DFT results

With DFT (r2SCAN), we obtain for the (0 1 0) surface of LuO4Sb in P2/c, monoclinic an E_surf of 1.2 J/m^2. Calculations on CuNi4Pd4 in I4/mmm, tetragonal with DFT (PBEsol) (remark: the magnetic order is undecided) yield a max. atomic moment of 0.80 Bohr magnetons, a J_s of 0.38 T, a magnitude of the spin polarization at the Fermi level of 64 % and an energy of the lowest non-ferromagnetic order relative to the ferromagnetic state of 0.0 meV per magnetic atom.